the study of a defect (r2SCAN, against HSE06's band edges, with one trapped carrier's self-interaction removed) gives a Zn_i center in tetragonal GeS2 (space group I-42d) a defect formation enthalpy at mid-gap E_F under the growth conditions most favourable to the defect of 1.68 eV and a midgap interstitial formation energy E_form relative to the elemental phase of 0.30 eV.